{"formula": "GeSb₂Se₂Te₂", "sg": "R3m", "case": "(0001) plane strained biaxially by +1.6%", "xc": "rev-vdW-DF2", "energy relative to the unstrained cell [meV/atom]": 3.365, "mean in-plane stress, positive in tension [GPa]": 1.174}
{"formula": "RuCo₃Si₈", "sg": "Cmmm", "case": "-2.25% (001) biaxial strain, out-of-plane dimension fixed", "xc": "GFN1-xTB (tight binding)", "energy relative to the unstrained cell [meV/atom]": 16.72, "mean in-plane stress, positive in tension [GPa]": -8.912}
{"formula": "Pb2SSe", "sg": "P4/mmm", "case": "+1.2% biaxial strain in the (001) plane", "xc": "DFT (PBEsol)", "energy relative to the unstrained cell [meV/atom]": 3.310, "mean in-plane stress, positive in tension [GPa]": 1.694}
{"formula": "pyrargyrite (Ag₃SbS₃)", "case": "(0001) plane strained biaxially by -1.2%", "xc": "DFT-LDA", "energy relative to the unstrained cell [meV/atom]": 0.523, "mean in-plane stress, positive in tension [GPa]": -0.346}
{"formula": "ordered Mg₀.₅Zn₀.₅SnO₃", "sg": "R3", "case": "(11-20) plane strained biaxially by +2%", "xc": "SevenNet-0 (machine-learned potential)", "energy relative to the unstrained cell [meV/atom]": 6.169, "mean in-plane stress, positive in tension [GPa]": 4.038}
{"formula": "cubic WO₃", "case": "uniaxially strained by -2.4% along [111]", "xc": "DFT (PBE)", "energy relative to the unstrained cell [meV/atom]": 4.807, "uniaxial stress, positive in tension [GPa]": -4.418}
{"formula": "β-NiZn", "sg": "Pm-3m", "case": "uniaxially strained by -1.2% along [001]", "xc": "r2SCAN meta-GGA", "remark": "doubtful", "energy relative to the unstrained cell [meV/atom]": 0.148}
{"formula": "rocksalt InN", "sg": "Fm-3m", "case": "(001) plane strained biaxially by -0.75%", "xc": "MS2", "energy relative to the unstrained cell [meV/atom]": 2.194, "mean in-plane stress, positive in tension [GPa]": -3.200}